DFT results

crystal & symmetry & system & method & total spin magnetic moment of the cell [μ_B] & largest on-site spin moment [μ_B] \\
\hline
lithium thioantimonite & R-3, No. 148 & neutral hydrogen interstitial defect, calculated in a cell of 28 atoms & DFT-PBEsol & 1.003 & 0.279 \\
Li$_2$CoTiO$_4$ & C2/m, No. 12 & substitutional nickel impurity at the lithium site, doped with 25% nickel & optB88-vdW & 7 & 2.289 \\